{"formula": "reaction MoHCp(CO)3* → MoHCp(CO)2* + CO* on Mo(110) precovered with 1.7 (Cp) per nm²", "case": "1.75 nm² cell", "xc": "r2SCAN+rVV10//rev-vdW-DF2", "remark": "the same calculation in rev-vdW-DF2 missed its lab check on clean surfaces' barriers; an adsorbed state may be short-lived; it may split as it lands; an earlier saddle may be higher", "activation energy (E_a) relative to the adsorbed reactant state [eV]": 0.04}
{"formula": "reaction HI* → H* + I* on Ir(111) precovered with 3.1 acac per nm²", "case": "1.61 nm² cell, acac: acetylacetonate", "xc": "RPBE//rev-vdW-DF2", "remark": "the layer has a lower arrangement that the search missed; the barrier may be far too high, as the path may not begin at the reactant's lowest pose; the layer rearranges into a higher form than its reference, and a lower one may exist; the search may have missed a lower arrangement of the layer; the saddle is mainly another motion than the bond's breaking; the reactant is unbound in this method, so this means little", "activation energy (E_a) relative to the adsorbed reactant state [eV]": 1.69}
{"formula": "Al(acac)(CH3)* → Al(CH3)* + acac* on Rh(100)", "case": "acac: acetylacetonate", "xc": "rev-vdW-DF2", "remark": "this method missed its lab check", "activation energy (E_a) relative to the adsorbed reactant state [eV]": 1.14}
{"formula": "reaction Ru(CH2CHCHCH2)(PhEt)* → Ru(CH2CHCHCH)(PhEt)* + H* on Ru(10-15) precovered with 5.9 O per nm²", "case": "1.69 nm² cell, PhEt: ethylbenzene", "xc": "rev-vdW-DF2", "remark": "this method missed its lab check on clean surfaces' barriers; the layer rearranges into a higher form than its reference, and a lower one may exist; the search may have missed a lower arrangement of the layer", "activation energy (E_a) relative to the adsorbed reactant state [eV]": 0.54, "transition-state energy referenced to the vapor-phase reactant [eV]": -2.41}
{"formula": "reaction AlH2(iPr-amd)* → AlH(iPr-amd)* + H* on Al-terminated Ni2Al3(10-11)", "case": "iPr-amd: N,N'-diisopropylacetamidinate", "xc": "r2SCAN+rVV10//rev-vdW-DF2", "remark": "the same calculation in rev-vdW-DF2 missed its lab check", "activation energy (E_a) relative to the adsorbed reactant state [eV]": 0.51, "transition-state energy referenced to the vapor-phase reactant [eV]": -1.81}
{"formula": "reaction cyclo[CCCH2CHCHCHCHCH2]* → cyclo[CCCH2CHCHCHCHCH]* + H* on Al/Cu-terminated θ-CuAl2(101)", "xc": "RPBE//rev-vdW-DF2", "activation energy (E_a) relative to the adsorbed reactant state [eV]": 1.09}